Calculated properties

Q: What does LDA give for 9R-BaRuO$_3$?
A: The density of states within about 0.4 eV of the Fermi energy is 0.578 states/eV per atom.

Q: What does r²SCAN give for Rb$_2$PbCd$_2$Se$_4$ (C2/m, #12) (+1% uniaxial strain along [010])?
A: The lowest optical-branch frequency at the BZ center (negative for an imaginary mode) is 32.62 cm^-1, the one-third of the trace of the high-frequency dielectric tensor is 5.630 and the polarization-averaged long-wavelength refractive index is 2.373.